DFT results

clean Cu(110), reaction N2H4 → NHNH2* + H* (dissociative adsorption), 1.08 nm² cell by rev-vdW-DF2//r²SCAN+rVV10 (remark: r2SCAN+rVV10 missed its lab check on barriers) → activation barrier from the adsorbed state 1.09 eV, energy of the transition state above the separated reactants -0.14 eV, activation energy of the reverse reaction 0.51 eV